KCa2PuBr8 (P2/m) / r2SCAN+rVV10 / volume magnetization μ_0M: 0.14 T